Computed values

## Mn4Sn3(101) surface (Pnma), slab: large
RPBE results
adsorption energy of H by RPBE: -0.60 eV
adsorption energy of S by RPBE: -1.83 eV
adsorption energy of H less that of S by RPBE: 1.23 eV

## Ta18Nb8HgBi4 (P4/mmm)
DFT-r2SCAN results
bulk modulus: 58 GPa

## Tl4In3AlS8 (Cc)
HSE06 with spin-orbit coupling where it matters, averaged at 300 K, over all directions results
mean hole mass in HSE06: 0.58 mₑ

## In4Sn3Ta3S20(001) surface (Pm)
DFT-r2SCAN results
surface energy: 0.03 J/m²

## ZnGa2GeAs4 (I-4)
DFT-r2SCAN results
energy of formation: -0.33 eV per atom

## Zr2NiP2(10-10) surface (P63/mmc), NM calculation
DFT-r2SCAN results
surface energy: 1.89 J/m²

## Ag2Ir2O7 (Imma)
DFT-r2SCAN results
volume: 11.7 Å³ per atom

## MgCdAs4 (P21/c)
DFT-r2SCAN results
density: 4.44 g/cm³
energy above competing phases: 45 meV/atom
cohesive energy: 2.64 eV/atom

## CaAl2Si2-type BaMg2As2
DFT-r2SCAN results
bulk modulus: 49 GPa

## SrAlAsTe (Pca21)
DFT-HSE06 results
volume: 31.8 Å³ per atom

## ZnScAlO4 (R3m)
DFT-r2SCAN results
net moment: 0.00 μB per atom

## CdGa15As15Po (Cm)
r2SCANh results
energy of formation: -0.42 eV per atom

## TiTa3Si2 (Cmmm)
DFT-r2SCAN results
energy of formation: -0.65 eV per atom

## NaMg2GaTe4 (Pc)
r2SCAN+rVV10 results
bulk modulus: 33 GPa

## silver(II) fluoride (AgF2) (Cmc21)
DFT-r2SCAN results
energy of formation: -1.22 eV per atom
experimental value: AgF2 (α, Pbca): formation enthalpy -365 kJ/mol

## Ir5Si3 (Pbam)
MS2 results
energy of formation: -0.41 eV per atom

## SrLaScHfO6 (Pc)
DFT-r2SCAN results
net moment: 0.00 μB per atom

## YZrNi2(111) surface (Amm2), NM calculation
DFT-r2SCAN results
surface energy: 1.37 J/m²

## Cd6ZnSb2Te4 (C2)
G0W0 with spin-orbit coupling results
calculated band gap: 0.86 eV

## WNi13Pd2Al4 (P4/m)
DFT-r2SCAN results
bulk modulus: 211 GPa

## Ag3SbO4 (P2/c)
DFT-HSE06 results
calculated band gap: 0.88 eV

## Ba5In4Sn4Br2 (R-3m)
r2SCAN+rVV10 results
shear modulus: 20 GPa
Young's modulus: 50 GPa

## scandium oxyiodide (ScOI) (Pmmn)
DFT-HSE06 results
calculated least direct gap: 3.35 eV
calculated band gap with spin-orbit coupling: 3.10 eV

## Dy8Si8O27 (P2/m)
DFT-r2SCAN results
hole self-trapping energy: 1.39 eV
depth of the self-trapped hole's level: 3.15 eV

## Ra3(AsO4)2 (R-3m)
DFT-r2SCAN results
shear modulus: 32 GPa
Young's modulus: 84 GPa

## Sr2Bi2O4Se (I4/mmm)
r2SCAN+rVV10 results
net moment: 0.00 μB per atom

## Hf9Ta7N24(40-41) surface (R-3)
DFT-r2SCAN results
surface energy: 1.37 J/m²

## CuAl3O6 (C2)
r2SCAN+U results
bulk modulus: 241 GPa

## Bi6WO12 (R-3)
r2SCAN+rVV10 results
density: 9.38 g/cm³
energy above competing phases: 16 meV/atom
cohesive energy: 4.64 eV/atom

## Ta6W5Pb2 (I4/mmm)
DFT-r2SCAN results
volume: 19.1 Å³ per atom

## LiGa2Al3O8 (P4332), interstitial H
r2SCAN, against HSE06's band edges results
defect's donor level, below the conduction-band bottom: 1.36 eV
defect's acceptor level, above the valence-band top: 4.56 eV
defect's deepest level, from the nearer band edge: 1.36 eV
formation energy of interstitial H⁺ at the valence-band top, from H2 gas: -1.85 eV

## Zn2Al3Sb3Te2 (Imm2)
r2SCAN+rVV10 results
energy of formation: -0.35 eV per atom